Calculated properties

We ran r2SCAN+SOC on Nb2WMo9 (Immm) (remark: doubtful) and found that its mixing enthalpy with respect to Immm NbMo3 and Immm WMo3 is -3.029 meV per atom.